First-principles data

BaCaTe2 (space group R3m) was studied in DFT (PBEsol), where its heat of formation equals -1.65 eV per atom.

Within r2SCAN meta-GGA, HfGeO4 (space group I-4m2) is found to have a heat of formation of -2.77 eV per atom.

Li2Sr2PBi (space group P-6m2) was studied in r2SCAN meta-GGA, where its heat of formation equals -1.03 eV per atom.

Within r2SCAN meta-GGA, CsZnAs (space group P4/nmm) is found to have a heat of formation of -0.53 eV per atom.

Within MACE-MPA-0 (machine-learned potential), Ni2In (space group Fd-3m) is found to have a heat of formation of -0.03 eV per atom.

Within LAK, RbK2H2F (space group I4/mmm) is found to have a heat of formation of -1.21 eV per atom.

Within MACE-MPA-0 (machine-learned potential), LaZr3 (space group Cmmm) is found to have a heat of formation of 0.17 eV per atom.

In2Ga5Sb7 (space group R3m) was studied in MACE-MPA-0+D3(BJ) (machine-learned potential), where its heat of formation equals -0.08 eV per atom.

Within HSE06 hybrid DFT, BaAlGaPo4 (space group I222) is found to have a heat of formation of -0.78 eV per atom.

CaAl2Si2-type BaMg2As2 (space group P-3m1) was studied in PET-OMAD-S (machine-learned potential), where its heat of formation equals -0.94 eV per atom.

ScSnTe3 (space group P-31m) was studied in rVV10, where its heat of formation equals -0.61 eV per atom.

Al5P3NSb (space group R3m) was studied in DFT (PBEsol), where its heat of formation equals -0.38 eV per atom.

Zn2SnSiN4 (space group I-4) was studied in DFT (PBEsol), where its heat of formation equals -0.46 eV per atom.

Within r2SCAN+SOC, La2RuPd (space group Fm-3m) is found to have a heat of formation of -0.44 eV per atom.

ZrTe2S6 (space group C2/m) was studied in TM (remark: doubtful: it includes the strain energy of another functional's geometry), where its heat of formation equals -0.55 eV per atom.

Within SevenNet-0 (machine-learned potential), Li3HF2 (space group Immm) is found to have a heat of formation of -2.05 eV per atom.

Within RPA@r2SCAN, Ta2PdRh3Al2 (space group I4mm) is found to have a heat of formation of -0.78 eV per atom.

Fe3Ni2 (space group C2/m) was studied in HSE06 hybrid DFT, where its heat of formation equals -0.12 eV per atom.

Within SevenNet-0+D3(BJ) (machine-learned potential), HgIn4Sb4S (space group R3m) is found to have a heat of formation of -0.08 eV per atom.

Within PET-OMat-S (machine-learned potential), Al6P2AsSb3 (space group P3m1) is found to have a heat of formation of -0.29 eV per atom.

NbPdGeSi (space group Pmn2_1) was studied in DFT (PBEsol), where its heat of formation equals -0.33 eV per atom.

Within vdW-DF, Cs2Ca2AsP (space group P4mm) is found to have a heat of formation of -1.06 eV per atom.

TiHfCr4 (space group F-43m) was studied in MACE-MPA-0 (machine-learned potential), where its heat of formation equals -0.10 eV per atom.

Within PET-OMat-S (machine-learned potential), MgSn8 (space group I4/mmm) is found to have a heat of formation of 0.01 eV per atom.